DFT results

* tetragonal CaLa2Zn3 in P4/mmm, #123, Cd_Zn (next to 4 Ca and 4 La), 1/12 substitution: PBEsol density of electronic states g(E) within roughly 0.4 eV on either side of the Fermi level 0.822 states/eV per atom
* Rh3In in Pmmn, (100) surface, 9.0 Å film: PBEsol work function 4.9 eV
* orthorhombic Al2NiY in Cmmm, #65, (100) facet, film 8.3 angstroms in thickness: r2SCAN work function 4.2 eV
* tetragonal MoTa8 in I4/mmm, #139, (110) facet, film 13.9 angstroms in thickness: r2SCAN average nearest-neighbour interatomic distance 2.775 angstrom, distance between the top and bottom atomic planes of the slab 11.49 angstrom, smallest interatomic separation 2.697 angstrom